| formula | space group | system | theory | V/N [Å³ per atom] |
|---|---|---|---|---|
| MnFe2Pd2Ni7 | P4mm | +2% biaxial strain in the (001) plane | DFT-PBEsol | 12 |
| GaB2P3 | Cmc21 | - | PBE+D3(BJ) | 14 |